DFT results

When tetragonal As₄BePb₂Zn in I4̄2m, tetragonal is calculated with PBEsol+D3, the theoretical energy band gap is 0.00 eV. We ran LDA on hexagonal AgScZn₄ in P6₃mc, hexagonal and found that its theoretical energy band gap is 0.00 eV.